Simulation summary

[HSE06 on HSE06+D3(BJ) geometries] amorphous HfO2/monolayer WSe2 stack, W atom (bonded to 5 Se at 2.48 to 2.53 Å and 1 W at 3.14 Å; 2.6 Å from the defect's centre; 3.1 Å into the monolayer WSe2 from the other interface) at a Se vacancy (charge -2; 1.6 Å into the monolayer WSe2 from the interface) in a stack (remark: one small model of the interface): ground-state W partial charge from intrinsic atomic orbitals = 0.20 e